compound	space group	system	method	remark	PAW-sphere p spin population of the atom [electrons]
alpha-Al2O3	-	Os_Al defect, charge +3, spin 1, about C1 symmetry, nucleus: O with 1 Os at 1.90 Å and 3 Al at 1.91 to 2.10 Å, 1.9 Å from the atom with the most spin	HSE06	-	0.143
wurtzite AlN	P63mc, No. 186	(Ca_Al–Zn_Al) defect complex, charge -1, spin 1/2, about Cs symmetry, nucleus: N with 3 Al at 1.84 to 1.86 Å and 1 Zn at 1.99 Å, 3.08 Å from the atom with the most spin, mean of 2 alike	HSE06	-	0.019
A-type La2O3	-	Sn_La defect, charge -2, spin 1/2, about C1 symmetry, nucleus: O with 4 La at 2.34 to 2.58 Å, 3.46 Å from the atom with the most spin	HSE06	this charge is never the stable one	0.020
HfO2	Pca21, No. 29	(C_O–Ti_Hf) defect complex, charge +1, spin 1/2, on the O site with 3 Hf at a mean 2.10 Å, about C1 symmetry, nucleus: O with 1 C at 1.41 Å, 2 Hf at 2.18 to 2.42 Å and 1 Ti at 2.20 Å, 1.41 Å from the atom with the most spin	HSE06	this charge is never the stable one; the electron may be partly the host's own	0.058